DFT results

When RaMgPH (space group P3m1) is calculated with PET-MAD-S 1.6 (machine-learned potential), the formation enthalpy is -0.82 eV per atom.
We ran PET-OMat-S (machine-learned potential) on tetragonal CdSn3S4 (cadmium tin sulfide) (space group No. 123) and found that its formation enthalpy is -0.43 eV per atom.
When orthorhombic Sc2ZrIn intermetallic (space group No. 47) is calculated with r2SCAN, the formation enthalpy is -0.26 eV per atom.
When orthorhombic WAlSe4 (tungsten aluminum selenide) (space group No. 65) is calculated with r2SCAN+SOC, the formation enthalpy is -0.37 eV per atom.